Calculated properties

crystal  symmetry  system  theory  remark  result
SrPd4In  F-43m  -  HSE06 hybrid DFT  -  Voigt-Reuss-Hill Poisson ratio ν_VRH 0.411
VHf3NbC5  -  (010) film, about 9 Å thick (on the ordered crystal's own axes)  r2SCAN meta-GGA  -  mean density of states in a window of roughly ±0.2 eV centred on EF 0.201 states/eV per atom
thallium zirconium selenide Tl4ZrSe4  #12  2D sheet, 1 layer  HSE06 hybrid DFT  -  electron affinity 3.07 eV
Ta4WMo  -  (110) film, about 9 Å thick  HSE06 hybrid DFT  -  electron work function 4.86 eV
Ba-Sr-Ir compound Ba4Sr5Ir  #139  neutral V_Ba, 30-atom cell  r2SCAN meta-GGA  -  mean density of states in a window of roughly ±0.4 eV centred on EF 1.102 states/eV per atom
TiCo2Se3  P21/m  sheet, 1 layer  HSE06 hybrid DFT  doubtful  electron affinity 4.56 eV
CoCu2Al4  R-3m  (11-20) surface, 5.5 Å film  GGA-PBEsol  -  mean density of states in a window of roughly ±0.2 eV centred on EF 0.520 states/eV per atom; largest atomic spin magnetic moment 1.070 μ_B
lead(II) oxide  #62  2D sheet, 2 layers  rev-vdW-DF2  doubtful  electron effective mass 0.29 m₀
Sc-Zn-In compound Sc3Zn2In  #123  (101) surface, 9.5 Å film  r2SCAN+SOC  -  surface energy per unit area 1.49 J m-2
rhodium zinc antimonide Rh3Zn2Sb  #164  -  r2SCAN+SOC  -  theoretical bandgap 0.00 eV
AgCuSc2Ba2Se6  #6  -  HSEsol  -  theoretical bandgap 1.36 eV
La-Y-Sn compound La2YSn  #123  neutral Y_Sn, 32-atom cell  GGA-PBEsol  -  mean density of states in a window of roughly ±0.4 eV centred on EF 1.208 states/eV per atom
HgZn2S2Se  R3m  (11-20) surface, 7.9 Å film  DFT-LDA  -  IP 5.92 eV
Y-Pt-Pd compound YPt5Pd2  #55  Au_Pd, 1 in 8  r2SCAN+SOC  -  mean density of states in a window of roughly ±0.4 eV centred on EF 0.897 states/eV per atom
Ge9S9AsSe8  -  2D sheet, far pair  r2SCAN meta-GGA  -  lattice parameter a 20.76 Å; length of lattice vector b 22.04 Å; height difference Δz between the highest and lowest atoms 3.772 Å; shortest As···As pair distance d_min 4.854 Å
Ti-W-Al compound Ti3W3Al2  #155  (10-10) surface, 10.2 Å film  SevenNet-l3i5 (machine-learned potential)  -  surface energy per unit area 2.67 J m-2
yttrium scandium selenide YScSe2  #160  -  GGA-PBEsol  -  elastic Debye temperature θD 354.8 K
Nb-W-Mo-Co compound NbW2MoCo8  #156  neutral Mo_W (next to 12 Co, 1 Nb and 3 W), 36-atom cell, from the pure elements  GGA-PBEsol  -  formation energy 0.06 eV
mercury zinc telluride HgZn4Te5  #44  (100) surface, 8.7 Å film  DFT-LDA  -  electron affinity 3.70 eV
ScSbSe3  #11  2D sheet, 1 layer  vdW-DF-C09  -  IP 5.45 eV
Pt-Ni-Cu-Al compound PtNiCuAl3  #156  -  HISS  -  mean density of states in a window of roughly ±0.4 eV centred on EF 0.195 states/eV per atom
Nb-V-Mo compound NbVMo6  #123  Ti_Mo (site 2 of 3), 1 in 24  r2SCAN meta-GGA  -  lattice parameter a 4.449 Å; length of lattice vector c 6.302 Å; mean dopant-site bond length (CN = 8) 2.766 Å; relative variation of the volume per atom 0.076 %
Ba2LaNbO6  C2/m  As substituting for O (5-fold site), 1 in 24  r2SCAN meta-GGA  -  total spin magnetic moment of the cell 1 μ_B; largest atomic spin magnetic moment 0.455 μ_B
LaNb2O6  C2/m  (110) surface, 7.3 Å film  SevenNet-l3i5 (machine-learned potential)  -  surface energy per unit area 0.58 J m-2